crystal; symmetry; system; method; remark; result
clean Si(100)-p(2×2) with buckled dimers; -; "Cl atom (in Cl3Hf; bonded to Hf; one of 3 alike) of the adsorbed product of the step HfCl4 → HfCl3* + Cl*, 0.85 nm⁻² coverage"; PBEsol ΔSCF on r2SCAN+rVV10 geometries; "not checked against measurements; the product may have lower forms"; Cl 2p3/2 XPS chemical shift referenced to the Cl atom bonded to Hf in the free HfCl4 molecule -2.59 eV
Mo (molybdenum); Im-3m, #229; Re(Mo); RPBE + defect scattering theory; spin-orbit coupling would change it; dρ_0/dc (c → 0) 0.188 μΩ cm per at.%
theta-aluminum(III) oxide; -; V(O)-V(O) associate, ground-state configuration in each charge state; HSE06; "the supercell may bias an open shell's anisotropy; not checked against measurements"; "lowest principal value of the force dipole tensor at defect charge q = -1, Fermi level at the top of the valence band (positive when it dilates the crystal) -6.5 eV; middle principal elastic dipole moment at charge -1, Fermi level at VBM (sign convention: positive expands the crystal) -1.6 eV; P_max(q = -1, EF = E_VBM), largest eigenvalue of the elastic dipole tensor (positive = expansion) 2.2 eV"
anatase TiO2 with 4 interstitial H and 1 Ti vacancy in 8 formula units; -; lowest in energy of the arrangements tried, relaxed to σij = 0, P1 space group, ideal anatase frame with a ≤ b, one domain, fixed-strain response at 0 K; PBEsol; the same calculation in r2SCAN+rVV10 missed its lab check; "ΔD/(ε0 ΔE) along a between E = ±1 MV/cm 48.2; induced polarization along the a axis at 1 MV/cm for the stiffer field polarity 4.10 μC cm⁻²; capacitive energy density at an a-axis electric field of 1 MV/cm with the stiffer polarity 2.03 J/cm³; field-induced polarization along a at 1 MV/cm (softer sense) 4.26 μC cm⁻²; stored energy density at 1 MV/cm along a (softer field polarity) 2.14 J/cm³"
cleavage of the Ge–O bond by aqueous HF2⁻ in the GeCl(OH)2-OGeH3 cluster model of GeO2; -; 3 extra explicit H2O, [etchant] = 1 M, associative pathway; PBE0-D3(BJ)/SMD//B3LYP-D4; this method missed its lab check; "Gibbs free energy barrier at 25 °C (largest rise from the reactants or any preceding minimum) 31.4 kJ mol⁻¹; log10 of the Eyring rate constant per bond (s⁻¹) at 25 °C and 1 M etchant 7.3"
SiClF3 on Ru/Si-terminated RuSi(110) (CsCl prototype); -; -; RPBE//rev-vdW-DF2; the same calculation in rev-vdW-DF2 missed its lab check; "adsorbate binding energy (negative = attractive) 0.17 eV; formation energy (gas-phase reference states: HF, SiH4, HCl, H2) -3.99 eV"
HfO2; Pca21; Re on Hf's site; DD-RSH-CAM; -; emission FWHM at 300 K for electron capture in charge state +1 0.87 eV
amorphous multicomponent oxide with In, Ga and Zn cations in a mole ratio of 4:2:3; -; "In atom (neighbours O at 2.08, 2.12, 2.24, 2.26, 2.27 and 2.35 Å; nearest metal In at 2.89 Å; 5.55 Å from the defect) at an O vacancy holding one H (charge 0; as H on metal; the missing O was bonded to 2 In and 1 Zn; nearest metals In at 1.8 Å, Zn at 2.0 Å, In at 2.2 Å, In at 3.5 Å and Ga at 3.5 Å)"; HSE06 on r2SCAN geometries; "a learned potential made the glass; it may ionize in a larger cell; this form is never the stable one in HSE06"; "s-orbital spin population in the atom's PAW sphere 0.002 electrons; p-electron spin moment of the atom within its PAW sphere 0.001 electrons; local d spin magnetization in the PAW sphere 0.001 electrons"
amorphous form of InGaZnO4; -; "O atom (neighbours Zn at 1.93 Å (which has 4 O), In at 2.07 Å (5 O), In at 2.11 Å (4 O); 3.02 Å from the defect) at an O vacancy (charge +1; the missing O was bonded to 2 In and 2 Zn; nearest metals In at 2.1 Å, Zn at 2.4 Å, In at 2.4 Å, Zn at 2.8 Å and Zn at 3.8 Å)"; r2SCAN; "a learned potential made the glass; it may ionize in a larger cell; this form is never the stable one in HSE06"; "s-orbital spin population in the atom's PAW sphere 0.008 electrons; p-electron spin moment of the atom within its PAW sphere 0.039 electrons"
gas-phase reaction Zr(SiH3)4 → Zr(SiH3)3 + SiH3; -; -; a collision-limit estimate on CCSD(T)//PBE0-D3(BJ); not checked against measurements; "log10 of an upper bound on the high-pressure rate constant in s⁻¹ at 200 °C -7.5; log10 of an upper bound on the high-pressure rate constant in s⁻¹ at 300 °C -3.1; log10 of an upper bound on the high-pressure rate constant in s⁻¹ at 400 °C 0.0"
gas-phase dissociative ionization e⁻ + WO(OMe) → WO + OCH3⁺ (rearranged) + 2 e⁻; -; -; ωB97M-V//ωB97X-D3(BJ); "not checked against measurements; a ground state's spin is unsure"; thermochemical threshold Eth(0 K) 11.45 eV
amorphous multicomponent oxide with In, Ga and Zn cations in a mole ratio of 1:3:2; -; "Ga atom (with a share of the trapped electrons; neighbours O at 1.83, 1.88 and 1.95 Å; nearest metal Ga at 2.87 Å; 1.61 Å from the defect) at an O vacancy (charge 0; the missing O was bonded to 2 Ga and 1 Zn; nearest metals Ga at 1.6 Å, Ga at 1.7 Å, Zn at 1.8 Å, Ga at 3.7 Å and Zn at 3.9 Å)"; LAK ΔSCF on r2SCAN geometries; "not checked against measurements; a learned potential made the glass"; ΔBE(Ga 2p) relative to the Ga mean in the defect-free film -0.39 eV
coincidence interface of Cu(111) with Ti(0001); -; 4:3 lattice match, 30° rotation, strains of -0.6% and -0.6% in Ti; r2SCAN; an idealized interface; "lowest formation energy of an interfacial Cu vacancy (against bulk Cu) 0.73 eV; lowest formation energy of an interfacial Cu interstitial (against bulk Cu) 1.30 eV"
amorphous In-Ga oxide (In:Ga = 3:1); -; "O atom (bonded to 2 In and 1 Ga; 2.27 Å from the defect) at an O vacancy (charge 0; the missing O was bonded to 3 In and 1 Ga; nearest metals Ga at 1.5 Å, In at 1.8 Å, In at 2.4 Å, In at 3.3 Å and Ga at 3.3 Å)"; LAK on r2SCAN geometries; "such values missed their lab check; a learned potential made the glass"; C_Q (e²qQ/h) of ¹⁷O 5.43 MHz
OH-terminated α-cristobalite SiO2(101) bearing 4.9 single Si–OH groups per square nanometer; -; "Si atom (in C2H6O2Si; bonded to 2 O, and to O of the surface) of the adsorbed product of the step O-Si(nPr)(OMe)2* + H → O-Si(OMe)2* + C3H8 (earlier: Si(nPr)(OMe)3 binds at O-H and loses OMe as MeOH), 0.61 nm⁻² coverage"; r2SCAN on r2SCAN+rVV10 geometries; the product may have lower forms; "ground-state QTAIM charge of Si 2.42 e; Bader charge of Si with the core hole (hole charge included) 2.64 e; ground-state spin moment on the silicon atom 0.28 μB; site-resolved Si spin moment after core-hole creation 0.29 μB; core-hole-induced increase in the adsorbate's Bader electron count (overestimates CT) 0.29"
benzene adsorbed on bare monoclinic ZrO2(-111); -; non-dissociative adsorption, θ = 0.75 nm⁻²; RPBE-D3//r2SCAN+rVV10; -; electronic adsorption energy ΔE_ads, exothermic negative -0.77 eV
amorphous multicomponent oxide with In, Ga and Zn cations in a mole ratio of 1:2:1; -; O atom (neighbours Ga at 1.80 Å (which has 4 O), In at 2.14 Å (6 O), In at 2.15 Å (5 O)), quenched structure 1, no defects, broadening of 1 eV, energy axis shifted so the ZnO peak matches experiment; LAK with a full core hole on r2SCAN geometries; "not checked against measurements; a learned potential made the glass"; "O K-edge XAS peak cross-section (1st of 2 peaks) 1.01 Mb; O K-edge XANES peak height (absolute cross section, 2nd of 2 peaks) 0.79 Mb"
amorphous In-Ga-Zn oxide (In:Ga:Zn = 1:1:4); -; "Zn atom (neighbours O at 1.94, 1.96 and 1.98 Å; H at 1.79 Å; nearest metal Zn at 2.81 Å; 1.79 Å from the defect) at interstitial H (charge 0; as H on metal; nearest metals Zn at 1.8 Å, Zn at 1.8 Å, Ga at 3.1 Å, In at 3.1 Å and Zn at 3.2 Å)"; HSE06 on r2SCAN geometries; "a learned potential made the glass; the structure isn't a minimum in HSE06; the isotropic part lacks core polarization; this form is never the stable one in HSE06"; "isotropic HFCC of ⁶⁷Zn -38.4 MHz; smallest-magnitude principal value of the ⁶⁷Zn hyperfine tensor -26.9 MHz; intermediate-magnitude principal value of the ⁶⁷Zn hyperfine tensor -40.2 MHz; zinc-67 principal hyperfine parameter A of largest magnitude -48.2 MHz"
the gas-phase reaction MoCl4(OH) → MoCl4 + OH; -; -; CCSD(T)//PBE0-D3(BJ); not checked against measurements; BDE at 298 K 246.0 kJ mol⁻¹
one Cu atom on free-standing monolayer h-BN with a six-atom hole (one ring) whose 6 rim atoms each carry one H; -; at the transition state for passing through; r2SCAN+rVV10; -; "absolute out-of-plane displacement from the sheet mid-plane 0.24 angstrom; Cu Bader charge 0.11 e; m_Hirshfeld(Cu) 0.46 μB; total magnetization 1 μB; closest Cu–H distance 1.88 angstrom; energy required to deform the sheet 0.24 eV"
interstitial H in amorphous In-Ga-Zn-O with an In:Ga:Zn atomic ratio of 1:4:1; -; simulation cell of 174 atoms, sample ID 3, Fermi level at the conduction band bottom, energies vs. ½H2; HISS; "a learned potential made the glass; not checked against measurements"; "site-minimum formation energy, charge +1 0.10 eV; formation energy at the energetically preferred site for net charge -1, taking only the hydride form for the -1 state -0.22 eV"
Pd3In; Pm-3m, #221; -; r2SCAN; -; a-axis lattice constant 3.9995 angstrom
single zirconium adatom on suspended monolayer PtSe2 (1T polytype) without defects; -; -; r2SCAN+rVV10; this method missed its lab check; "−ΔE_ads at the most stable site, relative to the free atom 7.23 eV; relative energy of the permeation transition state (reference: isolated atom) -3.62 eV; energy at the most stable site relative to bulk Zr -1.28 eV; energy of the penetration transition state referenced to bulk Zr 2.34 eV"
CH3C/ε-TaN(10-11) (N-terminated surface); -; -; rev-vdW-DF2; this method missed its lab check; reaction energy of formation from gaseous CH4 and gaseous H2 0.82 eV